Calculated properties

Formula, Case, Method, Remark, Adsorption energy (negative if bound) [eV]
acetylacetone (enol) adsorbed on α-cristobalite SiO2(101) with 2.4 OSiMe3 and 2.4 OH per nm², "coverage 0.61 per nm², intact", CCSD(T)-corrected RPA+rSE//r2SCAN+rVV10, "not checked against measurements; distant slab atoms move, so it may depend on the cell's size; one of several forms of this termination; at best metastable, as a reacted form is lower in r2SCAN+rVV10", -0.70